Calculated properties

| Compound | Case | Method | Remark | Adsorption energy E_ads before reaction (negative = exothermic) [eV] | ΔE_rxn from isolated reactants to product [eV] | Energy of reaction from isolated reactants to product at the most favorable site sampled [eV] |
|---|---|---|---|---|---|---|
| Si(100)-(2×1), with one F on each dimer atom | etch step (*O)(*Si)(*SiF)SiF + HF(g) → (*Si)(*SiF)SiF2···*OH (HF adding across the Si-O back bond; O inserted in one of its back bonds), 1.18 nm² cell | HSE06-D3(BJ)//r2SCAN+rVV10 | not checked against measurements | -0.34 | 0.42 | 0.14 |